With DFT (r2SCAN), we obtain for In on the Sn site in zinc-blende SnGe (12.5% In doping) an average DOS within approximately ±0.4 eV of the Fermi level of 0.170 states/eV per atom.
Calculations on a neutral Al vacancy (site 7 of 8) in orthorhombic GaAl11 (Amm2, orthorhombic) (36-atom supercell) with DFT (PBEsol) yield an average DOS within approximately ±0.4 eV of the Fermi level of 0.377 states/eV per atom.